Cd2SeTe in I-42d, at 1 GPa by SevenNet-0+D3(BJ) (machine-learned potential) → lowest zone-center optical phonon frequency (negative if imaginary) 23.14 cm^-1
Ca2AlSi3 in Imm2 by GGA-PBEsol → lowest zone-center optical phonon frequency (negative if imaginary) 105.2 cm^-1, dimensionless electron–phonon coupling λel-ph 0.545, average distance an electron travels between collisions at 300 K 5.570 nm
HfTa2AlC4 in Pmmm by GGA-PBEsol → lowest zone-center optical phonon frequency (negative if imaginary) 107.9 cm^-1, dimensionless electron–phonon coupling λel-ph 0.495, average distance an electron travels between collisions at 300 K 7.463 nm
SbAlB2P4 in Pm, with the lattice vectors of GaAlB2P4 by GGA-PBEsol → lowest zone-center optical phonon frequency (negative if imaginary) 53.84 cm^-1
Ba2TaSnO6 in P4/mmm, uniaxially strained by +0.75% along [110] by GGA-PBEsol → lowest zone-center optical phonon frequency (negative if imaginary) -50.21 cm^-1
Pt4NbW3 in I4/mmm by HSE12 → lowest zone-center optical phonon frequency (negative if imaginary) 64.65 cm^-1
Na2PbCl4 in Cmmm by PET-OMAD-S (machine-learned potential) → lowest zone-center optical phonon frequency (negative if imaginary) 35.54 cm^-1
MgCdZn2Se4 in Amm2 by r²SCAN → lowest zone-center optical phonon frequency (negative if imaginary) 43.36 cm^-1, average high-frequency dielectric constant 5.829, directionally averaged long-wavelength refractive index 2.414
Li5Ag3 in Cmmm by GGA-PBEsol → lowest zone-center optical phonon frequency (negative if imaginary) 37.64 cm^-1
Na3InI2Cl4 in P-1, under biaxial strain of +2% in the (001) plane by PET-OMAD-S+D3(BJ) (machine-learned potential) → lowest zone-center optical phonon frequency (negative if imaginary) 33.21 cm^-1
CdTiSeO6 in P312, on the lattice of CdTiTeO6 by GGA-PBEsol → lowest zone-center optical phonon frequency (negative if imaginary) 68.63 cm^-1
YZnSn2 in P4/nmm, under biaxial strain of +1% in the (001) plane by MACE-MPA-0 (machine-learned potential) → lowest zone-center optical phonon frequency (negative if imaginary) 46.43 cm^-1
Ruddlesden-Popper Sr3Fe2O6, +4.5% shear deformation between [001] and [110] by GGA-PBEsol (remark: not the ground state) → lowest zone-center optical phonon frequency (negative if imaginary) 87.66 cm^-1
LaGeN2F in Cmcm by PET-OMat-S (machine-learned potential) → lowest zone-center optical phonon frequency (negative if imaginary) 63.74 cm^-1
Ca3BN3 in P4/mmm by HSE → lowest zone-center optical phonon frequency (negative if imaginary) 109.6 cm^-1
W2InGaO8 in Imm2, at 4.5 GPa by r²SCAN → lowest zone-center optical phonon frequency (negative if imaginary) 86.87 cm^-1